We ran MGGAC on the (11-20) surface of Pd2AsTe (P-6m2) (9.9 Å film) and found that its workfunction is 5.08 eV.

When Sn2PtS4Se2 (Cm, monoclinic) is calculated with GLLB-SC (remark: doubtful), the harmonic average of the effective mass of holes over crystal directions is 0.643 m_e.

When a neutral Ge-on-Ir antisite defect (site 2 of 3) in Ca2Ir4ZnGe3 (P-4m2, tetragonal) (30-atom supercell, elemental reference states) is calculated with DFT (r2SCAN), the defect formation enthalpy ΔHf is 2.20 eV.

When a neutral native Mg interstitial in BaMgAg (I4/mmm, tetragonal) (supercell size: 30 atoms) is calculated with DFT-PBEsol, the DOS near EF (about ±0.4 eV) is 0.771 states/eV per atom.